[r²SCAN] chalcopyrite BeSiAs2 in I-42d: heat of formation = -0.30 eV/atom
[DD-r²SCANH with spin-orbit coupling] Mg3 S4 Zn1 in Pmn2₁, #31: lowest direct band-to-band transition energy minus band gap in DD-r2SCANH = 0.00 eV
[r²SCAN] Bi2 La3 Te1 in Immm, #71: smallest principal plasma frequency ħω_p = 3.20 eV, ωp,mid/ωp,max (principal values) = 0.99, planar-surface αs = 64 %, daylight transmittance at a film thickness of 200 nm = 0.00 %, localized surface plasmon resonance quality factor −ε1/ε2 at 555 nm = 0.00, reflectivity at 555 nm = 35 %
[a learned potential, harmonic, on a structure that the potential relaxed and DFT didn't] Ca1 N10 Si7 in Pc, #7, element: Ca: lowest Γ-point optical phonon frequency from a machine-learned potential (negative if imaginary) = 62 cm^-1, MLIP highest zone-center phonon frequency without the non-analytical correction = 1189 cm^-1, phonon ω_min over cell-doubling q (ML potential, < 0 if imaginary) = -15 cm^-1, phonon ω_max (MLIP) = 1237 cm^-1
[HSE06+D3] O1 Te1 Th1 in P4/nmm, #129: heat of formation = -2.89 eV/atom
[HSE] As1 Rh1 Sb1 in P2₁/c, #14: calculated minimum direct band gap = 0.77 eV; vs measured: band gap 0.4 eV (ceramic, 300 to 500 K, thermal gap, approximate, resistivity vs temperature)
[GGA-PBEsol] SrPd6Sn4 in P-6m2, (10-12) surface: γ_surf = 1.11 J/m^2
[r²SCAN+U] ilmenite-type ZnTiO3 in R-3, (10-14) surface: γ_surf = 0.92 J/m^2
[vdW-DF-cx] D023-ZrGa₃ in I4/mmm, #139: magnetic moment = 0.00 μB/atom
[strained cells' stresses (r²SCAN)] Pd3 Se8 Ta2 in Pbam, #55: AMSET input longitudinal modulus = 48 GPa
[r²SCAN+rVV10] Bi4 O7 in P-1, #2: BTE-calculated LTC along the a axis at room temperature using r2SCAN = 1.32 W m-1 K-1, κL along b at room temperature (r2SCAN, phonon BTE) = 1.06 W m-1 K-1, r2SCAN BTE lattice thermal conductivity along c at room temperature = 1.64 W m-1 K-1, Λ at κ_cum/κL = 0.5 (r2SCAN phonon BTE, 300 K) = 12.8 nm, average lattice thermal conductivity κL at room temperature without isotope scattering (Boltzmann transport equation, r2SCAN) = 1.34 W m-1 K-1, r2SCAN BTE 4ph share of heat-carrying phonon scattering at room temperature = 19.2 %
[Boltzmann equation in r²SCAN] Ga1 In1 O6 Zn3 in R3m, #160: ratio of coherence conductivity κc to total lattice thermal conductivity κL at room temperature (BTE with the r2SCAN functional) = 1.02 %, ratio of largest to smallest principal lattice thermal conductivity at room temperature from the phonon Boltzmann equation at the r²SCAN level = 1.95, lattice contribution to the thermal conductivity along the least conducting axis at room temperature, calculated by solving the BTE with the r²SCAN functional = 14.24 W m-1 K-1, mean ratio of phonon line width to phonon frequency at room temperature (DFT-BTE, r2SCAN) = 1.22 %, average κL (r2SCAN, 300 K) = 23.26 W m-1 K-1
[r²SCAN] Ga7 Li2 in Cm, #8: crystallographic density Dx = 4.90 g/cm³, ΔE vs. competing phases = -28 meV/atom, atomisation energy per atom = 2.79 eV/atom
[GGA-PBEsol] Hf2AlC MAX phase in P63/mmc: incompressibility = 144 GPa
[r²SCAN] Sr2Au5Zn5 in Cmmm: magnetic moment = 0.00 μB/atom
[r²SCAN+rVV10] Al1 Cu1 Hg2 Te4 in I-4, #82: crystallographic density Dx = 6.81 g/cm³, ΔE vs. competing phases = -5 meV/atom, atomisation energy per atom = 2.71 eV/atom
[HSE] Hf1 S6 Zr1 in Pm, #6: calculated energy gap = 1.96 eV
[r²SCAN] Ni3 Si2 Y1(11-21) surface in P6/mmm, #191: electron work function = 4.04 eV
[PBEsol, with HSE06's band energies] AlSbO3 in R3m: n-type Seebeck coefficient magnitude predicted by that model for 10¹⁸ carriers/cm³ = 450 μV K⁻¹, conduction-band density-of-states mass from the HSE06 band structure = 0.95 m0
[r²SCAN+rVV10] Hg1 Sb2(101) surface in I4₁22, #98: γ_surf = 0.38 J/m^2
[r²SCAN] ScNiP in Pnma, (112) surface, no spin: electron work function = 3.86 eV
[r²SCAN] Mn6 Pt1 Rh1 in P4/mmm, #123: C* = 4, lightness in CIE L*a*b* colour space = 82, a* (CIE 1976 L*a*b*) = -1, CIE b* = 4, smallest principal plasma frequency ħω_p = 3.00 eV, ωp,mid/ωp,max (principal values) = 0.68
[r²SCANh] Li5ReN4 in Pmmn: magnetic moment = 0.00 μB/atom
[r²SCAN] Al3 Ge1 Ni4 in R3, #146: ωp,mid/ωp,max (principal values) = 0.96, planar-surface αs = 47 %, daylight transmittance at a film thickness of 10 nm = 21.8 %, localized surface plasmon resonance quality factor −ε1/ε2 at 555 nm = 0.00, reflectivity at 555 nm = 50 %, reflectance difference between polarizations at 555 nm = 8 points
[r²SCAN] P2 Pr1 Rh5 in Immm, #71: G = 70 GPa, Young's modulus E = 188 GPa
[r²SCAN+rVV10] NdBO3 in Pnma: crystallographic density Dx = 5.81 g/cm³, ΔE vs. competing phases = -83 meV/atom
[r²SCAN] Zr4Zn2O in C2/m: plasma energy ħω_p (r2SCAN) = 3.64 eV, r2SCAN resistivity of a square wire of width 8 nm at room temperature = 54.6 μΩ·cm, resistivity due to phonon scattering at 77 K, calculated with Ziman's formula = 14.38 μΩ·cm, Drude relaxation time at room temperature (r2SCAN) = 4.4 fs, temperature coefficient of resistivity (TCR) due to electron-phonon scattering at room temperature, calculated with r2SCAN = 0.360 % per K, resistivity ratio of the least conductive to the most conductive direction at the r2SCAN level = 3.25
[the Boltzmann equation for a metal (on r²SCAN's electron-phonon coupling, with PBEsol's spin-orbit correction)] Au1 Na1 Sn1 in Pnma, #62: r2SCAN electron mean free path at room temperature, including any spin-orbit correction = 10.4 nm, r2SCAN electron-phonon resistivity at room temperature, SOC-corrected where applicable = 26.38 μΩ·cm, r2SCAN resistivity of a square wire of width 8 nm at room temperature, including any spin-orbit correction = 37.7 μΩ·cm, τ_Drude(300 K) = 12.7 fs, resistivity anisotropy ρ_max/ρ_min (r2SCAN, with any spin-orbit correction) = 2.27, ρph(300 K) along the best-conducting direction (r2SCAN, SOC-corrected where applicable) = 19.37 μΩ·cm
[r²SCAN+rVV10] Ag2 In2 S5 Zn1 in C222₁, #20: heat of formation = -0.62 eV/atom
[r²SCAN] Mg1 O6 Re1 Sr2 in C2/m, #12: largest atomic magnetic moment = 0.47 μ_B, magnetisation μ0M = 0.10 T, magnitude of the spin polarisation P at the Fermi energy = 100 %, min(E_non-FM) − EFM = 25 meV per magnetic atom
[r²SCAN+rVV10] B4 O11 Sc2 Sr2 in P-1, #2: G = 53 GPa, Young's modulus E = 138 GPa
[r²SCAN] Ti₄GeC₃ MAX phase: calculated energy gap = 0.00 eV